| formula | space group | system | functional | ionization energy [eV] |
|---|---|---|---|---|
| CaRb2Se4Sn2 | #12 | (010) surface plane, film 8.3 angstroms in thickness | HSE06 | 4.51 |
| LaPTe | - | slab model of the (010) surface, slab thickness of about 8 Å, indexed in the ordered cell, Te atoms nearest the surface replaced with Se | HSE06 | 4.28 |
| I4Ra | #2 | (100) surface plane, film 5.8 angstroms in thickness | r²SCAN | 6.49 |
| Pb3SeSn2Te4 | #139 | (100) surface plane, film 4.5 angstroms in thickness | HSE06 | 5.02 |
| CsO3V | #57 | (010) surface plane, film 6.1 angstroms in thickness | GGA-PBEsol | 5.97 |
| CeCuOTe | P4/nmm | (100) surface, 8.1 Å film | TASK | 2.02 |
| BiGaSe3 | #11 | (010) surface plane, film 3.9 angstroms in thickness | HSE06 | 6.38 |
| S4SnZr | #4 | (100) surface plane, film 18.7 angstroms in thickness | r2SCAN+D3(BJ)-ATM | 6.75 |